compound & space group & method & energy of formation [eV per atom] \\
\hline
trigonal Ga4TeSe3 & #156 & PBE+D3 & -0.52 \\
In2GaAlAs4 & Pmm2 & PET-MAD-S 1.6+D3(BJ) (machine-learned potential) & -0.43 \\